First-principles data

1. CuS2C2O6Cl6 (space group P-1, #2): r2SCAN+D3(BJ) calculated band gap 0.00 eV
2. Ta7Ge (space group Pm-3): MS-PBEl volume 17.5 Å³/atom
3. BiHf (space group P63/mmc, #194): WC density of states within about 0.2 eV of the Fermi level 0.527 states/eV per atom
4. Zr4NiGaN2 (space group P-6m2), +1.5% biaxial strain in the (0001) plane: MACE-MPA-0 (machine-learned potential) energy relative to the unstrained cell 5.151 meV/atom, mean in-plane stress, positive in tension 3.543 GPa
5. InAl2PtSr3Ge2 (space group Amm2, #38): rMS-RPBEl density of states within about 0.2 eV of the Fermi level 0.399 states/eV per atom
6. NbMn3Te4 (space group P-43m): GGA-PBEsol (remark: doubtful) formation energy -0.01 eV/atom
7. ZnCu2GeTe4 (space group Aem2, #39): r²SCAN formation energy -0.23 eV/atom
8. InTlTi6N2 (space group P4/mmm, #123): GGA-PBEsol (remark: doubtful: the average over energy may be far from the value at the Fermi level itself, and can even change the other way) density of states within about 0.2 eV of the Fermi level 1.054 states/eV per atom